Task: estimate the optB88-vdW//r2SCAN+rVV10 result for the reaction [C5H3N]H* + RuO4 → [C5H3N]ORuO2(OH)* at a full inhibitor layer of pyridine (bound by pyridine → C5H4N* + ½ H2; 4.7 per nm²) on bare Cu(111) (1.48 nm² cell) (remark: not checked against measurements).
Answer: transition-state energy referenced to the reactants at infinite separation -0.77 eV, activation energy from the adsorbed state 1.07 eV and reaction energy before product desorption, relative to the separated reactants -2.07 eV

Task: estimate the PBE0-D3(BJ) result for gaseous ZrCl2(NMe2)2.
Answer: dipole moment 4.01 D, HOMO level -6.83 eV, calculated energy difference between the LUMO and the HOMO 5.68 eV, ZPVE 434.2 kJ/mol, S⦵(298 K) 510 J/(mol K) and harmonic wavenumber of the strongest infrared band 2988 cm^-1

Q: What does hybrid DFT (HSE06) give for a substitutional zinc impurity at the aluminum site in zinc-blende aluminium phosphide (F-43m) (remark: may be too deep; not checked against measurements)?
A: The (-1/0) level relative to the valence band maximum is 0.42 eV and the (-1/0) level's depth below the conduction band minimum is 1.86 eV.

Task: estimate the ωB97M-V/C-PCM//B3LYP-D4 result for the aqueous cleavage of the Si-O bond of SiF3-OAs(OH)2 (a cluster model of arsenic-doped oxide) by water (+3 explicit H2O, pure H2O, associative) (remark: this method missed its lab check).
Answer: ΔG(separated reactants → product complex) at 25 °C 17.1 kJ/mol

Q: What does PBEsol on HSE06 geometries give for a nitrogen interstitial in monoclinic gallia (charge 0, spin 1/2, about C1 symmetry, nucleus: N with 1 O at 1.32 Å and 2 Ga at 1.89 to 1.94 Å, part of the defect and with the most spin)?
A: The isotropic ¹⁴N hfcc is 19.1 MHz, the axial part b of the ¹⁴N hyperfine interaction (A∥ = a_iso + 2b) is 31.9 MHz, the ¹⁴N nuclear quadrupole coupling constant is -3.73 MHz and the spin-up minus spin-down electron count in the atom's Voronoi cell is 0.610 electrons.

Q: What does DFT (r2SCAN) give for antipolar orthorhombic Pbca Hf0.5Zr0.5O2 with a nickel cation fraction of 9.38% and a compensating oxygen-vacancy concentration of 4.69% of O sites (fully relaxed, single Zr15Hf14Ni3O61 SQS) (remark: not checked against measurements; an electronic state is unsure)?
A: The shortest lattice parameter of the pseudocubic cell is 5.034 Å, the intermediate pseudocubic lattice parameter is 5.096 Å and the largest of the three pseudocubic cell lengths is 5.202 Å.

Task: estimate the DFT (r2SCAN) result for a Zn atom (bonded to 5 O; 3.76 Å from the defect) at an O vacancy holding one H (charge -1; as H on metal; the missing O was bonded to 2 In and 2 Zn; nearest metals In at 1.3 Å, In at 1.7 Å, In at 2.8 Å, Zn at 3.8 Å and Ga at 3.8 Å) in amorphous multicomponent oxide with In, Ga and Zn cations in a mole ratio of 3:1:2 (remark: such values missed their lab check; a learned potential made the glass; metals trap two of the electrons, and in HSE06 such forms are almost never as stable as charge +1).
Answer: ⁶⁷Zn C_Q 9.2 MHz and EFG tensor asymmetry 0.67

Q: What does RPBE//r2SCAN+rVV10 give for the reaction C2H2(g) → C2H2* (addition to dangling bonds; one C atom bonds to each site) at the two atoms of one dimer (bare Ge and bare Ge) on H-terminated Si(001)-(2×1) except at the reaction site (2.36 nm² slab cell) (remark: r2SCAN+rVV10 missed its lab check on barriers)?
A: The activation barrier relative to the adsorbed state is 0.23 eV, the apparent barrier referenced to separated reactants is 0.20 eV and the backward reaction barrier is 1.63 eV.

Task: estimate the transition-state theory on r2SCAN+rVV10 result for the reaction SiH2Cl2(g) → SiH2Cl* + Cl* (dissociative adsorption) at the two atoms of one dimer (bare Si and bare Si) on H-passivated Si(001)-2×1, except at the reaction site, with a single C atom in the closest non-bonded top-layer site of the same type (2.36 nm² slab cell) (remark: this method missed its lab check on barriers).
Answer: decadic logarithm of the rate per available site in 1/s, from the gas phase over the barrier, at 1 Torr and 400 °C 2.9, decadic logarithm of the rate per available site in 1/s, from the gas phase over the barrier, at 1 Torr and 600 °C 2.6, decadic logarithm of the rate per available site in 1/s, from the gas phase over the barrier, at 1 Torr and 800 °C 2.5, decadic logarithm of the rate per available site in 1/s, from the gas phase over the barrier, at 1 Torr and 1000 °C 2.4, log10 of the surface reaction rate constant in s⁻¹, starting from the adsorbed state, at 400 °C 10.8 and log10 of the surface reaction rate constant in s⁻¹, starting from the adsorbed state, at 600 °C 11.0

Q: What does PBEsol + defect scattering theory give for a substitutional chromium dopant in Ag (elemental silver) (Fm-3m) (remark: the functionals differ widely)?
A: The dilute-limit defect resistivity per at.% is 2.06 μΩ cm per at.%.

Task: estimate the rev-vdW-DF2 result for HNMe2 adsorbed on TiN(111), with a full layer of NH in the places of the next N (molecular adsorbate, areal density 1.08 nm⁻²) (remark: not checked against measurements; an idealized termination).
Answer: binding energy to the surface (negative if bound) -0.36 eV

Q: What does RPBE//rev-vdW-DF2 give for NH3 adsorbed on Ru(0001) precovered with 1.3 dmbd per nm² (1.59 nm² cell, dmbd: 2,3-dimethylbutadiene) (remark: the same calculation in rev-vdW-DF2 missed its lab check on clean surfaces; the clean surface's cell may differ in width)?
A: The weakening of adsorption relative to the clean surface (positive if weaker) is 0.16 eV.

Task: estimate the ωB97M-V/SMD//B3LYP-D4 with 12 explicit outer waters result for the aqueous-phase ligand substitution [Sr(H2O)9]²⁺ + H3SiO4⁻ → [Sr(H3SiO4)(H2O)6]⁺ + 3 H2O (ligand, in any protonation state: silicate) (remark: this method missed its lab check; the method's mean absolute error on like measurements is 1.8 log units).
Answer: common logarithm of the equilibrium binding constant at 25 °C -2.0 and ΔG° of reaction at 25 °C 11.3 kJ/mol

Task: estimate the B2GP-PLYP-D3(BJ)//ωB97X-D3(BJ) result for the gas-phase ion-pair formation e⁻ + Cu(dmap)2 → Cu(dmap)⁻ + dmap⁺ (rearranged) + e⁻ (dmap: 1-dimethylamino-2-propoxo) (remark: not checked against measurements).
Answer: thermodynamic threshold energy at 0 K 7.62 eV

Q: What does DFT (r2SCAN) give for Si_Co substitutional defect at the coincidence-site interface of B20-type CoSi(001) and Ti-terminated TiN(111) (1 antisite/1.15 nm², 6:15 surface-cell match, twist angle 0°, strain in TiN of 1.5% and -2.4%) (remark: not checked against measurements; an idealized interface, with no sites tried inside the TiN; the host has moments that may be an artifact; the interface was relaxed in a higher electronic state)?
A: The impurity segregation energy at the most favourable site with respect to a substitutional lattice site in bulk CoSi (negative = exothermic) is -2.04 eV.

Task: estimate the DFT-PBEsol result for antipolar orthorhombic Pbca ZrO2 with an yttrium cation fraction of 6.25% and a compensating oxygen-vacancy concentration of 1.56% of O sites (in-plane lattice fixed to the polar phase's (111) plane at +2% biaxial strain, most stable orientation of this phase, one Zr30Y2O63 special quasirandom structure) (remark: not checked against measurements).
Answer: energy referenced to the polar Pca21 film -2.0 meV per formula unit